DFT results

crystal	system	theory	remark	result
aqueous cleavage of the Si-H bond of Si(SiH3)3-H (a cluster model of silicon) by HO2⁻ (keeping its O-O bond)	3 further explicit waters, etchant at 1 mol/L, associative path	ωB97M-V/SMD//B3LYP-D4	this method missed its lab check	Eel(reactant complex) − Eel(separated reactants) -34.1 kJ/mol; electronic energy of the first saddle point (Si–O bond formation) measured from the separated reactants -26.4 kJ/mol; E_elec rel. to isolated reactants (INT, adduct) -34.1 kJ/mol; electronic energy change from the separated reactants to the second transition state, in which the Si–H bond is cleaved and H is transferred 36.7 kJ/mol; ΔE_elec of the product complex vs. separated reactants -49.8 kJ/mol
aqueous oxidation of the Si-Si bond of SiH2(OH)-SiH2CH3 (a cluster model of carbon-doped silicon) by peracetic acid	3 further explicit waters, etchant at 1 mol/L, multistep oxidation	ωB97M-V/SMD//B3LYP-D4	this method missed its lab check	Eel(reactant complex) − Eel(separated reactants) -37.6 kJ/mol; electronic energy ΔE of transition state 1 (2 hydrogen transfers and Si–O bond formation) referenced to the free reactants 15.7 kJ/mol; electronic energy of INT1 (adduct) relative to the isolated reactants 13.5 kJ/mol; Eel(TS2, 2 H transfers) − Eel(separated reactants) 15.9 kJ/mol; electronic energy ΔE of intermediate 2 (adduct) referenced to the free reactants -26.1 kJ/mol; electronic energy of the third transition state relative to the separated reactants (2 Si-O bonds form, Si-Si breaks and O-O breaks) 21.6 kJ/mol
OH⁻ attack on a Sc(OH)2(H2O)-NHSc(OH)2(H2O) cluster representing ScN with Sc–N bond rupture in aqueous medium	3 further explicit waters, etchant at 1 mol/L, hydrolysis	ωB97M-V/SMD//B3LYP-D4	this method missed its lab check; includes the metal's uptake of water; the metal may hold too few waters; forms with a further bridge, which can be much lower, were left out	Eel(reactant complex) − Eel(separated reactants) -180.1 kJ/mol; electronic energy of the transition state relative to the separated reactants (Sc-N breaks and H transfer) -132.0 kJ/mol; ΔE_elec of the product complex vs. separated reactants -215.3 kJ/mol
aqueous cleavage of the Si-Si bond of SiH2(OH)-SiH2BH3⁻ (a cluster model of boron-doped silicon) by OH⁻	3 further explicit waters, etchant at 1 mol/L, associative path	ωB97M-V/SMD//B3LYP-D4	this method missed its lab check; continuum solvation is poor at so high a charge	Eel(reactant complex) − Eel(separated reactants) -59.5 kJ/mol; electronic energy change from the isolated reactants to the first TS (silicon–oxygen bond formation and hydrogen transfer) -4.6 kJ/mol; electronic energy of INT1 (adduct) relative to the isolated reactants -34.7 kJ/mol; E_elec of the Si–Si cleavage transition state TS2 relative to the sum of the isolated reactant energies 20.1 kJ/mol; electronic energy change from the isolated reactants to the second intermediate (bond cleaved, center bearing a new group) -2.0 kJ/mol; electronic energy of the hydrogen-transfer transition state (TS3) referenced to the infinitely separated reactants 8.4 kJ/mol
aqueous cleavage of the Ge-Cl bond of Ge(OH)3-Cl by H2O2 (keeping its O-O bond)	3 further explicit waters, etchant at 1 mol/L, associative path	ωB97M-V/SMD//B3LYP-D4	this method missed its lab check	Eel(reactant complex) − Eel(separated reactants) -47.6 kJ/mol; electronic energy change from the isolated reactants to the first TS (germanium–oxygen bond formation and hydrogen transfer) -20.6 kJ/mol; E_elec rel. to isolated reactants (INT, adduct) -31.1 kJ/mol; TS2 electronic energy (Ge-Cl bond breaks, vs. free reactants) -17.2 kJ/mol; ΔE_elec of the product complex vs. separated reactants -29.1 kJ/mol
the aqueous cleavage of the Ga-O bond of Ga(OH)2(H2O)-OZn(OH)(H2O)2 (a cluster model of an oxide of In, Ga, Zn or Sn, such as IGZO or ITO) by OH⁻	3 further explicit waters, etchant at 1 mol/L, hydrolysis	ωB97M-V/SMD//B3LYP-D4	this method missed its lab check; includes the metal's uptake of water; the metal may hold too few waters; forms with a further bridge, which can be much lower, were left out	Eel(reactant complex) − Eel(separated reactants) -111.3 kJ/mol; ZPE-uncorrected electronic energy of the Ga–O scission saddle point relative to the separated-reactant limit -74.2 kJ/mol; ΔE_elec of the product complex vs. separated reactants -104.5 kJ/mol
aqueous-phase silicon–germanium bond oxidation of Si(OSiH3)2(GeH3)-GeH3 (a model cluster for SiGe covered by its native oxide) with H2O2 as the oxidant	3 further explicit waters, etchant at 1 mol/L, multistep oxidation	ωB97M-V/SMD//B3LYP-D4	this method missed its lab check	Eel(reactant complex) − Eel(separated reactants) -31.1 kJ/mol; electronic energy change from the isolated reactants to the first TS (silicon–oxygen bond formation and hydrogen transfer) 7.7 kJ/mol; E_elec rel. to isolated reactants (INT, adduct) 4.9 kJ/mol; electronic energy of the second transition state relative to the separated reactants (Ge-O forms, Si-Ge breaks, O-O breaks and 2 H transfers) 32.7 kJ/mol; ΔE_elec of the product complex vs. separated reactants -513.9 kJ/mol
the aqueous cleavage of the Ti-O bond of Ti(OH)3-OTi(OH)3 (a cluster model of TiO2) by OH⁻	3 further explicit waters, etchant at 1 mol/L, hydrolysis	ωB97M-V/SMD//B3LYP-D4	this method missed its lab check; includes the metal's uptake of water; the metal may hold too few waters; forms with a further bridge, which can be much lower, were left out	Eel(reactant complex) − Eel(separated reactants) -140.5 kJ/mol; ZPE-uncorrected electronic energy of the Ti–O scission saddle point relative to the separated-reactant limit -101.9 kJ/mol; ΔE_elec of the product complex vs. separated reactants -108.0 kJ/mol
Si–Br bond cleavage in SiH3-Br by HF2⁻ in aqueous solution	3 further explicit waters, etchant at 1 mol/L, associative path	ωB97M-V/SMD//B3LYP-D4	this method missed its lab check	Eel(reactant complex) − Eel(separated reactants) -14.0 kJ/mol; E_elec rel. to isolated reactants (INT, adduct) -81.7 kJ/mol; ΔE_elec of the product complex vs. separated reactants -98.7 kJ/mol
aqueous GeH3-SnH3 + HF reaction (Ge–Sn cleavage, GeSn cluster model)	3 further explicit waters, etchant at 1 mol/L, direct path with no adduct	ωB97M-V/SMD//B3LYP-D4	this method missed its lab check	Eel(reactant complex) − Eel(separated reactants) -19.6 kJ/mol; electronic energy of the first transition state relative to the separated reactants (Ge-F forms, Ge-Sn breaks and 2 H transfers) 96.5 kJ/mol; relative electronic energy of the bond-cleaved intermediate with a new group on the central atom (separated reactants as zero) 90.5 kJ/mol; Eel(TS2, 2 H transfers) − Eel(separated reactants) 106.8 kJ/mol; ΔE_elec of the product complex vs. separated reactants 0.9 kJ/mol
the aqueous oxidation of the Si-Si bond of Si(GeH3)(SiH3)(OH)-SiH3 (a cluster model of SiGe) by H2O2	3 further explicit waters, etchant at 1 mol/L, multistep oxidation	ωB97M-V/SMD//B3LYP-D4	this method missed its lab check	Eel(reactant complex) − Eel(separated reactants) -37.0 kJ/mol; electronic energy change from the isolated reactants to the first TS (silicon–oxygen bond formation and hydrogen transfer) 22.4 kJ/mol; E_elec rel. to isolated reactants (INT, adduct) 19.6 kJ/mol; electronic energy of the second transition state relative to the separated reactants (Si-O forms, Si-Si breaks, O-O breaks and 2 H transfers) 45.0 kJ/mol; ΔE_elec of the product complex vs. separated reactants -560.1 kJ/mol
NH3-induced Si–O bond scission in Si(CH3)(OH)2–OSiH3 (low-k OSG cluster model) in water	3 further explicit waters, etchant at 1 mol/L, associative path	ωB97M-V/SMD//B3LYP-D4	this method missed its lab check	Eel(reactant complex) − Eel(separated reactants) -40.7 kJ/mol; electronic energy of the first saddle point (Si–N bond formation) measured from the separated reactants -9.4 kJ/mol; E_elec rel. to isolated reactants (INT, adduct) -24.4 kJ/mol; TS2 electronic energy (Si-O bond breaks, vs. free reactants) 36.5 kJ/mol; ΔE_elec of the product complex vs. separated reactants 12.0 kJ/mol
Si–N bond cleavage in Si(NHSiH3)(OSiH3)(OH)-NHSiH3 (silicon oxynitride cluster model) via acid hydrolysis with H3O⁺ in water	3 further explicit waters, etchant at 1 mol/L, associative path	ωB97M-V/SMD//B3LYP-D4	this method missed its lab check	Eel(reactant complex) − Eel(separated reactants) -44.0 kJ/mol; electronic energy of the first saddle point (Si–O bond formation) measured from the separated reactants -32.1 kJ/mol; electronic energy of INT1 (adduct) relative to the isolated reactants -55.6 kJ/mol; electronic energy change from the isolated reactants to transition state 2 (hydrogen transfer) -37.4 kJ/mol; electronic energy ΔE of intermediate 2 (adduct) referenced to the free reactants -41.4 kJ/mol; electronic energy of the hydrogen-transfer transition state (TS3) referenced to the infinitely separated reactants -33.2 kJ/mol
W–O bond cleavage in WO2(OH)-OWO2OH (WO3 cluster model) by HO2⁻ in aqueous solution with the anion's O–O bond left intact	3 further explicit waters, etchant at 1 mol/L, a path on which the metal first binds the new group	ωB97M-V/SMD//B3LYP-D4	this method missed its lab check; includes the metal's uptake of water; the metal may hold too few waters; forms with a further bridge, which can be much lower, were left out	Eel(reactant complex) − Eel(separated reactants) -166.8 kJ/mol; ΔEel(INT1, bond intact, new non-aqua ligand on the metal) vs. separated reactants -169.0 kJ/mol; electronic energy change from the isolated reactants to transition state 2 (hydrogen transfer) -159.3 kJ/mol; electronic energy of the second intermediate (bond intact, new non-water ligand on the metal) relative to separated reactants -161.5 kJ/mol; relative electronic energy of TS3 (W-O scission, separated reactants set to zero) -143.0 kJ/mol; ΔE_elec of the product complex vs. separated reactants -141.9 kJ/mol
hydrolytic Ge–N bond cleavage with H3O⁺ in acidic aqueous solution (oxidised germanium nitride surface modelled as a Ge(OH)3-NHGe(OH)3 cluster)	3 further explicit waters, etchant at 1 mol/L, associative path	ωB97M-V/SMD//B3LYP-D4	this method missed its lab check	Eel(reactant complex) − Eel(separated reactants) -68.1 kJ/mol; electronic energy of the first saddle point (Ge–O bond formation) measured from the separated reactants -56.8 kJ/mol; E_elec rel. to isolated reactants (INT, adduct) -77.8 kJ/mol; relative electronic energy of transition state 2 (Ge-N scission and H transfer, separated reactants as zero) -42.8 kJ/mol; ΔE_elec of the product complex vs. separated reactants -99.3 kJ/mol
the aqueous cleavage of the Si-N bond of Si(SiH3)(NH2)2-NHSiH3 (a cluster model of silicon-rich nitride) by OH⁻	3 further explicit waters, etchant at 1 mol/L, associative path	ωB97M-V/SMD//B3LYP-D4	this method missed its lab check	Eel(reactant complex) − Eel(separated reactants) -35.1 kJ/mol; electronic energy of the first saddle point (Si–O bond formation) measured from the separated reactants -25.8 kJ/mol; E_elec rel. to isolated reactants (INT, adduct) -62.1 kJ/mol; relative electronic energy of transition state 2 (Si-N scission and H transfer, separated reactants as zero) -24.2 kJ/mol; ΔE_elec of the product complex vs. separated reactants -90.2 kJ/mol
aqueous-phase Si–N bond cleavage by H2O, aided by F⁻, in the SiN_x model cluster Si(NHSiH3)2F-NHSiH3	3 further explicit waters, etchant at 1 mol/L, associative path	ωB97M-V/SMD//B3LYP-D4	this method missed its lab check	Eel(reactant complex) − Eel(separated reactants) -40.1 kJ/mol; electronic energy change from the isolated reactants to the first TS (silicon–oxygen bond formation and hydrogen transfer) -9.1 kJ/mol; electronic energy of INT1 (adduct) relative to the isolated reactants -36.8 kJ/mol; Eel(TS2, 2 H transfers) − Eel(separated reactants) -5.1 kJ/mol; electronic energy ΔE of intermediate 2 (adduct) referenced to the free reactants -60.9 kJ/mol; relative electronic energy of TS3 (Si-N scission, separated reactants set to zero) -55.4 kJ/mol
oxidation of the Si–H bond in the silicon cluster model Si(SiH3)F2–H by peracetic acid in water	3 further explicit waters, etchant at 1 mol/L, multistep oxidation	ωB97M-V/SMD//B3LYP-D4	this method missed its lab check	Eel(reactant complex) − Eel(separated reactants) -33.3 kJ/mol; electronic energy change from the isolated reactants to the first TS (silicon–oxygen bond formation and hydrogen transfer) -18.2 kJ/mol; E_elec rel. to isolated reactants (INT, adduct) -29.3 kJ/mol; electronic energy of the second transition state relative to the separated reactants (H-O forms, Si-H breaks, O-O breaks and H transfer) 23.1 kJ/mol; ΔE_elec of the product complex vs. separated reactants -506.4 kJ/mol
aqueous Sc(OH)F(H2O)-OSc(OH)2(H2O) + F⁻ reaction (Sc–O cleavage, Sc2O3 cluster model)	3 further explicit waters, etchant at 1 mol/L, a path on which the metal first binds the new group	ωB97M-V/SMD//B3LYP-D4	this method missed its lab check; includes the metal's uptake of water; the metal may hold too few waters; forms with a further bridge, which can be much lower, were left out	Eel(reactant complex) − Eel(separated reactants) -162.9 kJ/mol; electronic energy of the first saddle point (Sc–F bond formation) measured from the separated reactants -135.4 kJ/mol; electronic energy of the pre-cleavage intermediate bearing a new non-water ligand on the metal, referenced to the free reactants -186.4 kJ/mol; TS2 electronic energy (Sc-O bond breaks, vs. free reactants) -138.3 kJ/mol; ΔE_elec of the product complex vs. separated reactants -149.7 kJ/mol
Si–F bond-breaking reaction in water between H3PO4 and the Si(SiH3)3–F cluster model of halogen-etched Si	3 further explicit waters, etchant at 1 mol/L, associative path	ωB97M-V/SMD//B3LYP-D4	this method missed its lab check	Eel(reactant complex) − Eel(separated reactants) -42.3 kJ/mol; electronic energy change from the isolated reactants to the first TS (silicon–oxygen bond formation and hydrogen transfer) -17.4 kJ/mol; E_elec rel. to isolated reactants (INT, adduct) -17.0 kJ/mol; relative electronic energy of transition state 2 (Si-F scission and H transfer, separated reactants as zero) -3.1 kJ/mol; ΔE_elec of the product complex vs. separated reactants -31.8 kJ/mol
Si-O bond breaking by OH⁻ (aqueous, SiO_xN_y cluster model Si(NHSiH3)2(OH)-OSiH3)	3 further explicit waters, etchant at 1 mol/L, associative path	ωB97M-V/SMD//B3LYP-D4	this method missed its lab check	Eel(reactant complex) − Eel(separated reactants) -78.7 kJ/mol; electronic energy of the first saddle point (Si–O bond formation) measured from the separated reactants -31.6 kJ/mol; E_elec rel. to isolated reactants (INT, adduct) -85.6 kJ/mol; TS2 electronic energy (Si-O bond breaks, vs. free reactants) -52.4 kJ/mol; ΔE_elec of the product complex vs. separated reactants -78.4 kJ/mol
aqueous-phase silicon–germanium bond oxidation of Si(OSiH3)(GeH3)2-GeH3 (a model cluster for SiGe covered by its native oxide) with H2O2 as the oxidant	3 further explicit waters, etchant at 1 mol/L, multistep oxidation	ωB97M-V/SMD//B3LYP-D4	this method missed its lab check	Eel(reactant complex) − Eel(separated reactants) -30.4 kJ/mol; electronic energy ΔE of transition state 1 (2 hydrogen transfers and Si–O bond formation) referenced to the free reactants 24.9 kJ/mol; E_elec rel. to isolated reactants (INT, adduct) 23.3 kJ/mol; electronic energy of the second transition state relative to the separated reactants (Ge-O forms, Si-Ge breaks, O-O breaks and 2 H transfers) 45.9 kJ/mol; ΔE_elec of the product complex vs. separated reactants -488.3 kJ/mol
Si-N bond-breaking reaction in wet etching of silicon nitride by aqueous HF plus H3O⁺ (cluster model Si(OH)3-N(SiH3)2)	3 further explicit waters, etchant at 1 mol/L, its parts already together, associative path	ωB97M-V/SMD//B3LYP-D4	this method missed its lab check	Eel(reactant complex) − Eel(separated reactants) -46.5 kJ/mol; electronic energy ΔE of transition state 1 (2 hydrogen transfers and Si–F bond formation) referenced to the free reactants -14.0 kJ/mol; E_elec rel. to isolated reactants (INT, adduct) -84.6 kJ/mol; TS2 electronic energy (Si-N bond breaks, vs. free reactants) -67.0 kJ/mol; ΔE_elec of the product complex vs. separated reactants -98.0 kJ/mol
aqueous Sc(OH)2(H2O)-OSc(OH)2(H2O) + H3PO4 reaction (Sc–O cleavage, Sc2O3 cluster model)	3 further explicit waters, etchant at 1 mol/L, a path on which the metal first binds the new group	ωB97M-V/SMD//B3LYP-D4	this method missed its lab check; includes the metal's uptake of water; the metal may hold too few waters; forms with a further bridge, which can be much lower, were left out	Eel(reactant complex) − Eel(separated reactants) -198.0 kJ/mol; electronic energy of the first saddle point (Sc–O bond formation) measured from the separated reactants -194.2 kJ/mol; electronic energy of the pre-cleavage intermediate bearing a new non-water ligand on the metal, referenced to the free reactants -251.5 kJ/mol; TS2 electronic energy (Sc-O bond breaks, vs. free reactants) -200.7 kJ/mol; ΔE_elec of the product complex vs. separated reactants -202.2 kJ/mol
aqueous cleavage of the Si-O bond of Si(OSi(OH)3)2F-OSi(OH)3 (a cluster model of SiO2) by water (helped by H3PO4)	3 further explicit waters, etchant at 1 mol/L, associative path	ωB97M-V/SMD//B3LYP-D4	this method missed its lab check	Eel(reactant complex) − Eel(separated reactants) -70.4 kJ/mol; electronic energy of the first saddle point (Si–O bond formation) measured from the separated reactants -20.2 kJ/mol; electronic energy of INT1 (adduct) relative to the isolated reactants -22.0 kJ/mol; electronic energy change from the isolated reactants to transition state 2 (hydrogen transfer) -18.7 kJ/mol; electronic energy ΔE of intermediate 2 (adduct) referenced to the free reactants -21.0 kJ/mol; electronic energy of the hydrogen-transfer transition state (TS3) referenced to the infinitely separated reactants -12.4 kJ/mol
H3PO4-assisted hydrolysis of the Si–N bond in the silicon oxynitride cluster model Si(OSiH3)2(NH2)-NHSiH3 in aqueous solution	3 further explicit waters, etchant at 1 mol/L, associative path	ωB97M-V/SMD//B3LYP-D4	this method missed its lab check	Eel(reactant complex) − Eel(separated reactants) -56.2 kJ/mol; electronic energy of the first saddle point (Si–O bond formation) measured from the separated reactants -62.6 kJ/mol; electronic energy of INT1 (adduct) relative to the isolated reactants -107.9 kJ/mol; electronic energy change from the isolated reactants to transition state 2 (hydrogen transfer) -60.0 kJ/mol; electronic energy ΔE of intermediate 2 (adduct) referenced to the free reactants -101.6 kJ/mol; electronic energy of TS3 (Si–O bond formation) relative to separated reactants -78.3 kJ/mol
cleavage of the Si–C bond in Si(OH)2F-CH2SiH3 (model cluster for SiC or SiCO) by aqueous F⁻	3 further explicit waters, etchant at 1 mol/L, associative path	ωB97M-V/SMD//B3LYP-D4	this method missed its lab check	Eel(reactant complex) − Eel(separated reactants) -61.6 kJ/mol; electronic energy of the first saddle point (Si–F bond formation) measured from the separated reactants -44.9 kJ/mol; E_elec rel. to isolated reactants (INT, adduct) -65.6 kJ/mol; relative electronic energy of transition state 2 (Si-C scission and H transfer, separated reactants as zero) 77.0 kJ/mol; ΔE_elec of the product complex vs. separated reactants -155.2 kJ/mol
aqueous-phase Si–N bond breaking by NH3 in silicon nitride modeled by the Si(NH2)2F-NHSiH3 cluster	3 further explicit waters, etchant at 1 mol/L, associative path	ωB97M-V/SMD//B3LYP-D4	this method missed its lab check	Eel(reactant complex) − Eel(separated reactants) -38.6 kJ/mol; electronic energy of INT1 (adduct) relative to the isolated reactants -53.8 kJ/mol; electronic energy change from the isolated reactants to transition state 2 (hydrogen transfer) -33.9 kJ/mol; electronic energy ΔE of intermediate 2 (adduct) referenced to the free reactants -94.2 kJ/mol; electronic energy of TS3 (Si–N bond formation) relative to separated reactants -32.5 kJ/mol; third-intermediate (adduct) electronic energy relative to the reactants at infinite separation -57.8 kJ/mol
the aqueous cleavage of the Si-Si bond of Si(OH)3-SiH3 (a cluster model of silicon) by water	no further explicit waters, etchant at 1 mol/L, direct path with no adduct	ωB97M-V/SMD//B3LYP-D4	this method missed its lab check	Eel(reactant complex) − Eel(separated reactants) -19.3 kJ/mol; electronic energy of the transition state relative to the separated reactants (Si-O forms, Si-Si breaks and H transfer) 119.5 kJ/mol; ΔE_elec of the product complex vs. separated reactants -124.6 kJ/mol
H3O⁺-mediated hydrolysis of the Si–C bond of the SiC or SiCO model cluster Si(OH)3-CH2SiH3 in water	3 further explicit waters, etchant at 1 mol/L, dissociative path	ωB97M-V/SMD//B3LYP-D4	this method missed its lab check; probably too high, as the hydronium must stay beside the bond	Eel(reactant complex) − Eel(separated reactants) -40.6 kJ/mol; electronic energy of the first transition state relative to the separated reactants (H transfer) 99.8 kJ/mol; electronic energy of the first intermediate relative to the separated reactants (with the bond whole) 80.6 kJ/mol; relative electronic energy of transition state 2 (Si-C scission and H transfer, separated reactants as zero) 93.1 kJ/mol; electronic energy of the second intermediate relative to the separated reactants (with the bond broken and nothing in its place) 71.9 kJ/mol; electronic energy of the hydrogen-transfer transition state (TS3) referenced to the infinitely separated reactants 73.3 kJ/mol
splitting of the germanium–oxygen bond of GeF3-OSiH3, a cluster mimicking the oxide formed from SiGe, by a water molecule in aqueous solution	3 further explicit waters, in pure water, associative path	ωB97M-V/SMD//B3LYP-D4	this method missed its lab check	Eel(reactant complex) − Eel(separated reactants) -20.5 kJ/mol; electronic energy of INT1 (adduct) relative to the isolated reactants -81.8 kJ/mol; ΔE‡_elec (separated reactants → TS2, Ge–O bond formation) -72.4 kJ/mol; electronic energy ΔE of intermediate 2 (adduct) referenced to the free reactants -114.2 kJ/mol; ΔE‡ of TS3 for 2 H transfers, measured from the separated reactants -77.2 kJ/mol; third-intermediate (adduct) electronic energy relative to the reactants at infinite separation -94.8 kJ/mol
reaction in which ClO⁻ in water oxidizes the silicon–silicon bond of the Si model cluster Si(OH)3-SiH3	3 further explicit waters, etchant at 1 mol/L, one-step oxidation	ωB97M-V/SMD//B3LYP-D4	this method missed its lab check	Eel(reactant complex) − Eel(separated reactants) -58.7 kJ/mol; electronic energy of the transition state relative to the separated reactants (2 Si-O bonds form, Si-Si breaks and O-Cl breaks) -36.6 kJ/mol; ΔE_elec of the product complex vs. separated reactants -605.3 kJ/mol